Crystal, Symmetry, System, Method, Remark, Result
amorphous Al2O3 with 7.2 OH per nm², -, "reaction O-H* + HfCp2Me2 → O-Hf(C5H5)Me2* + CpH (HfCp2Me2 = bis(cyclopentadienyl)dimethylhafnium), 1.11 nm² cell", rev-vdW-DF2//r2SCAN+rVV10, r2SCAN+rVV10 missed its lab check on barriers; a lower path may exist; includes a surface proton's move; one patch of a glass that a learned potential made; the slab has a lower form, activation energy from the adsorbed state 0.76 eV
reaction of Rh(CH2CHCH2)(CO)2 with Si2H6 to form Rh(SiH3)(CO)2 and SiH3CH2CHCH2 in the gas phase, -, -, ωB97M-V//ωB97X-D3(BJ), not checked against measurements, "TS enthalpy at 298 K relative to separated reactants (singlet pathway, step 1 of 2) 27.6 kJ/mol"
"bare (010) surface of NiSi (space group Pnma, b < a and b < c)", -, "C atom (in C2H5S; bonded to 3 H and C) of reacted EtSH (split into C2H5S (on Si) and H (on Si)), coverage 0.89 × 10¹⁴ cm⁻²", PBEsol ΔSCF on r2SCAN+rVV10 geometries, "not checked against measurements; the thin slab distorts; the surface is metastable, as it has a lower form; other products may be lower", "core-level C 1s binding-energy shift (relative to C bonded to 3 H and C in gaseous EtSH, after adding the adsorbate-free surface's work function) -1.07 eV"
aqueous-phase oxidation of Ge(SiH3)(OH)2-SiH3 (a model cluster for SiGe) with HOCl at the Ge-Si bond, -, "3 additional explicit water molecules, 1 M etchant, stepwise oxidation", ωB97M-V/C-PCM//B3LYP-D4, this method missed its lab check; the change with temperature is unreliable; ωB97M-V's barriers for Ge and SiGe are far above those from measured etch rates, base-10 logarithm of the per-bond Eyring rate in s⁻¹ at 80 °C and an etchant concentration of 1 mol L⁻¹ 1.4
amorphous form of InGaZnO4, -, "Zn atom (neighbours O at 1.96, 1.96 and 2.04 Å; H at 1.63 Å; nearest metal Zn at 2.96 Å; 1.63 Å from the defect) at interstitial H (charge -1; as H on metal; nearest metals Zn at 1.6 Å, Zn at 1.7 Å, In at 3.2 Å, In at 3.2 Å and Ga at 3.3 Å)", LAK ΔSCF on r2SCAN geometries, "not checked against measurements; a learned potential made the glass; usually not the lowest form at this charge; without the cell's charged background, about 0.2 eV higher per unit of positive charge", core-electron binding energy shift ΔCEBE of Zn 2p from the Zn mean in the defect-free film -0.21 eV
SiH4 on amorphous SiO2 (4.1 F per nm²), -, "adsorbed as the whole molecule, 0.69 per square nanometre", RPA@PBEsol//r2SCAN+rVV10, "not checked against measurements; one small patch, and a learned potential made the glass; the surface is metastable, as it has a lower form", binding energy to the surface (negative if bound) -0.18 eV
the gas-phase ligand exchange Ti(CH3)Cl3 + SiH2Cl2 → TiCl4 + SiH2ClCH3, -, -, transition-state theory with Eckart tunneling on PBE0-D3(BJ)//ωB97X-D3(BJ), not checked against measurements, log10 of the high-pressure-limit rate constant (cm³ molecule⁻¹ s⁻¹) at 100 °C -30.0; log10 of the high-pressure-limit rate constant (cm³ molecule⁻¹ s⁻¹) at 200 °C -27.1; log10 of the high-pressure-limit rate constant (cm³ molecule⁻¹ s⁻¹) at 300 °C -25.1; log10 of the high-pressure-limit rate constant (cm³ molecule⁻¹ s⁻¹) at 400 °C -23.7
a bilayer of MoSSe (S-Mo-Se from the bottom) on MoSSe (Se-Mo-S from the bottom) in AbA BcB stacking, -, "sites lettered from the bottom, anions in capitals, doped by two symmetric gates, carriers at 300 K, atoms held fixed", DFT-LDA, not checked against measurements; rough if the carriers fill a light pocket, Fermi level (VBM set to zero) when doped with 3×10¹³ holes per square centimetre -93 meV; Fermi level (VBM set to zero) when doped with 1×10¹³ holes per square centimetre -21 meV; Fermi level (VBM set to zero) when doped with 0.3×10¹³ holes per square centimetre 22 meV; E_F relative to the CBM (n_s = 0.3×10¹³ cm⁻²) -73 meV; E_F relative to the CBM (n_s = 1×10¹³ cm⁻²) -40 meV; E_F relative to the CBM (n_s = 3×10¹³ cm⁻²) -6 meV
monoclinic (P21/c) HfO2 with uncompensated vacancies on 1.56% of the O sites, -, "clamped to the polar phase's (111) plane at 0% biaxial strain, in its own lowest orientation, Hf32O63 cell", r2SCAN+rVV10, the monoclinic phase is strongly distorted, mass per unit volume 9.998 g/cm^3; effective infrared-active mode frequency 285 cm⁻¹
the gas-phase dissociation TaCl4(OPh)⁺ → TaCl3(OPh) + Cl⁺, -, -, ωB97M-V//ωB97X-D3(BJ), not checked against measurements, energy of dissociation at 0 K 8.42 eV
amorphous In-Ga oxide (In:Ga = 3:1), -, "In atom (bonded to 6 O; 3.95 Å from the defect) at an O vacancy (charge +2; the missing O was bonded to 3 In; nearest metals In at 2.3 Å, In at 2.4 Å, In at 2.5 Å, In at 2.8 Å and Ga at 3.7 Å)", HSE06 on r2SCAN geometries, "such values missed their lab check, which had only other elements; a learned potential made the glass; the sign means little, as η is near 1", ¹¹⁵In quadrupole coupling C_Q (eQV_zz/h) -109 MHz
"Hf0.5Zr0.5O2:Ca (Pca2₁, 3.12% cation-site substitution, 1.56% of O sites vacant for charge balance)", -, "(111) film, ε_xx = ε_yy = -2%, single SQS cell (Zr16Hf15CaO63)", r2SCAN+rVV10, -, average Z*_Born(Ca) 2.57 e; average Z*_Born(Hf) 5.22 e; average Z*_Born(Zr) 5.31 e; average Z*_Born(O) -2.63 e
ZB GaAs, -, Cu interstitial, r2SCAN with HSE06 band edges, a lower state may be missing, highest stable charge q 1 e; lowest thermodynamically stable charge state 0.00 e
gaseous SiN⁻, -, "singlet, anion of: silicon mononitride", ωB97X-D3(BJ), -, Hirshfeld atomic charge of Si -0.31 e; Hirshfeld atomic charge of N -0.69 e
AlCl3 adsorbed on amorphous Ta2O5 with 4.7 OH per nm², -, "coverage 0.79 per nm², intact", ωB97M-V//r2SCAN+rVV10, "not checked against measurements; partly dissociated, with a bond stretched by over 18%; one small patch, and a learned potential made the glass; counts from the monomer, though the vapour can be largely dimers; the surface is metastable, as it has a lower form", binding energy to the surface (negative if bound) -2.67 eV
clean (0001) face of ruthenium versus the (0001) face of β-Si3N4 carrying 6.0 OH and 6.0 NH groups per square nanometer, -, "initial uptake of tricarbonyl(2,3-dimethylbutadiene)ruthenium with no inhibitor, precursor pressure at the surface 10 Pa", transition-state theory on optB88-vdW//r2SCAN+rVV10 (no better than guessing on published processes), "r2SCAN+rVV10 missed its lab check on sticking probabilities; first steps on ideal surfaces, not a film's selectivity; the limits are for a further step that takes 1 s or no time; the slab has a lower form; this approach missed its lab check on selectivity; uptake on Ru(0001) may be too high", "lower limit of lg of the ratio of uptake rates, Ru(0001) over hydroxylated Si3N4, at 150 °C 11.6; lower limit of lg of the ratio of uptake rates, Ru(0001) over hydroxylated Si3N4, at 250 °C 10.5; lower limit of lg of the ratio of uptake rates, Ru(0001) over hydroxylated Si3N4, at 350 °C 9.7; upper bound of log10 of the Ru(0001)-to-hydroxylated-Si3N4 uptake-rate ratio at 150 °C 13.3; upper bound of log10 of the Ru(0001)-to-hydroxylated-Si3N4 uptake-rate ratio at 250 °C 12.4; upper bound of log10 of the Ru(0001)-to-hydroxylated-Si3N4 uptake-rate ratio at 350 °C 11.2"
"uncovered Ru(0001) compared with a SiOCH surrogate, methylated amorphous SiO2 carrying 2.8 Si-bound CH3 and 1.4 OH per nm²", -, "initial uptake of bis(ethylcyclopentadienyl)ruthenium after the inhibitor 2,2,6,6-tetramethyl-3,5-heptanedione (enol) (100 Pa; a full layer wherever it stays), precursor pressure at the surface 10 Pa", transition-state theory on rev-vdW-DF2//r2SCAN+rVV10 (no better than guessing on published processes), "this method missed its lab check on sticking probabilities; first steps on ideal surfaces, not a film's selectivity; one patch of a glass that a learned potential made; the slab may have a lower form; this approach missed its lab check on selectivity; uptake on Ru(0001) is rough; uptake on SiOCH may be too high", log10 of the uptake selectivity for Ru(0001) over SiOCH (ratio of rates) at 250 °C 1.8; log10 of the uptake selectivity for Ru(0001) over SiOCH (ratio of rates) at 350 °C 0.7
O replacing N at the 180° (21-30) DW in wurtzite-phase AlN, -, "an IDB* broken by a kink at every 2.5 cells, which steps forward by shifting these kinks along, carrying one defect of charge +1 on every 123 Å² of wall", r2SCAN+rVV10, "not checked against measurements; uncorrected for its images' field, which can attract the wall", energy barrier for the domain wall to step through the defect in the easier direction 1.106 eV; energy barrier for the domain wall to step through the defect in the harder direction 1.109 eV; overall migration barrier of the domain wall past the defect in the easier direction 1.661 eV; overall migration barrier of the domain wall past the defect in the harder direction 1.677 eV
Σ13 (31-40)[0001] symmetric tilt grain boundary in hcp Hf, -, -, LAK + Landauer transport, the same calculation in r2SCAN missed its lab check; may depend on the cell's size, Sharvin-corrected specific resistance 5.55 fΩ m²; mean probability of electron backscattering at the interface 73.8 %; Landauer conductance divided by cross-sectional area 0.1330 ×10¹⁵ S/m²
the gas-phase reaction Hf(OMe)4(thf) → Hf(OMe)4 + THF, -, thf: tetrahydrofuran, PBE0-D3(BJ), not checked against measurements, "bond dissociation enthalpy, ΔH_298 45.7 kJ/mol; ΔrS(298 K, 1 bar) 166 J/(mol K)"
amorphous In-Ga-Zn-O (In:Ga:Zn = 5:1:6), -, "O atom (bonded to 3 In and 1 Ga; 3.44 Å from the defect) at an O vacancy (charge 0; the missing O was bonded to 1 In, 1 Ga and 2 Zn; nearest metals Ga at 1.7 Å, In at 1.8 Å, Zn at 1.9 Å, Zn at 2.8 Å and Zn at 2.9 Å)", HSE06 on r2SCAN geometries, "such values missed their lab check; a learned potential made the glass; the sign means little, as η is near 1", oxygen-17 quadrupolar coupling C_Q -1.50 MHz
"3C-SiC:Bi (F-43m, [Bi] = 1.8×10²¹ cm⁻³, 3.7% of C sites)", -, "regularly spaced neutral dopants, constrained to the pristine r2SCAN cell, no SO coupling", TASK on r2SCAN geometries, not checked against measurements, "ΔE_CBM (doped minus undoped, host cores aligned) -0.291 eV; Bloch character retained by the conduction band edge 90 %; Bi contribution to the conduction band minimum 4.5 %"
zinc-blende InAs, No. 216, "In-site Ca, growth conditions chosen to minimise the dopant's formation energy, chemical potentials of -2.58 eV (Ca) and -0.67 eV (In) referenced to the elements", r2SCAN+rVV10 with HSE06 band edges, not checked against measurements, formation energy at the VBM for charge state 0 1.93 eV; formation energy at the VBM for charge state -1 1.98 eV; formation energy (E_F = E_g/2) 1.77 eV
the reaction CCHCHCHCHC* → CHCHCHC* + CHC* on Mo(110), -, -, rev-vdW-DF2, -, d(C–C) at the saddle point for the bond being cleaved 1.91 Å; magnitude of the imaginary frequency at the transition state in the rigid-slab approximation 350 cm⁻¹; net QTAIM charge on the adsorbate in the transition state -2.72 e; E_ZPE(TS) − E_ZPE(IS) -0.09 eV
"hydroxylated wurtzite ZnO(0001), with 5.6 bridging OH per nm²", -, "W atom (in F5W; bonded to 5 F, and to 2 O of the surface) of the adsorbed product of the step O-H* + WF6 → O-WF5* + HF, coverage 0.92 per nm²", r2SCAN+rVV10, the slab has an unscreened polarization field; the product may have lower forms, distance from W to its nearest bonded F neighbour 1.87 Å; maximum bond distance r_max(W–F) 2.08 Å; shortest W–O_surf bond distance 1.77 Å; longest W–O(surf) bond length 2.12 Å; Δz above the uppermost heavy atom of the adsorbate-free surface 1.7 Å
fragmentation of a free BeF molecule into Be⁺ + F⁻ by inelastic electron scattering, -, -, r2SCAN-D4//ωB97X-D3(BJ), not checked against measurements, "E_th (thermochemical, 0 K) 11.61 eV"
gas-phase complex formed between Al(CH3)3 and CH3CH(CH3)OH before protolysis releases CH4 and leaves Al(CH3CH(CH3)O)(CH3)2, -, calculated as a singlet, r2SCAN-D4//ωB97X-D3(BJ), not checked against measurements, "H(298 K) − ΣH(free reactants, 298 K) -87.5 kJ/mol"
bare monoclinic ZrO2(-111), -, "Ru atom (bonded to 10 C) of intact adsorbed Ru(EtCp)2, coverage 0.75 per nm²", r2SCAN ΔSCF on r2SCAN+rVV10 geometries, not checked against measurements; less sure for a transition metal in a compound, core-level Ru 3d5/2 binding-energy shift (relative to Ru bonded to 10 C in gaseous Ru(EtCp)2) 0.10 eV; initial-state part of the Ru 3d5/2 shift (relative to Ru bonded to 10 C in gaseous Ru(EtCp)2) 1.02 eV; final-state (screening) part of the Ru 3d5/2 shift (relative to Ru bonded to 10 C in gaseous Ru(EtCp)2) -0.92 eV
"ZrO2:Sc (Pca2₁, 6.25% cation-site substitution, 1.56% of O sites vacant for charge balance)", -, "(001) epitaxial film, biaxial strain of 0%, alloy modelled by one Zr30Sc2O63 SQS, spatially uniform switching where the spacer layers turn polar and the polar layers turn into spacers", r2SCAN+rVV10, not checked against measurements, "activation barrier for ferroelectric switching 35.9 meV per formula unit; energy of the switched state relative to the initial state, with the dopant sites unchanged 12.4 meV per formula unit; spontaneous polarisation along c, taken as half the switched charge 49.2 μC/cm2"
"Hf0.5Zr0.5O2:(Y,Ta) in the polar Pca2₁ phase, on 6.25% and 6.25% of cation sites respectively", -, "zero stress, single Hf14Zr14Y2Ta2O64 SQS, homogeneous polarization switching via Pbcm, O ions crossing the cation planes", GGA-PBEsol, the same calculation in r2SCAN+rVV10 missed its lab check; real films switch at far lower fields, "intrinsic E_c from the steepest slope of the path (forward) 16.7 MV/cm; E_c,int from the path's maximum slope, backward direction 16.7 MV/cm"
bixbyite In2O3, Ia-3, "Sn on In's site, S6-symmetric In site, charge +1", GGA-PBEsol, -, Sn-O bond length (6 nearest O atoms) 2.10 Å; Sn–O stretching force constant for the 6 nearest O neighbors 6.0 eV/Å²
the reaction Ti(N(CH3)2)* → Ti(CH3NCH2)* + H* on Si-terminated C49-TiSi2(021) (axes a < c < b), -, -, RPBE//rev-vdW-DF2, this method puts whole depositions too far uphill, reaction energy for separately adsorbed reactants and products 0.33 eV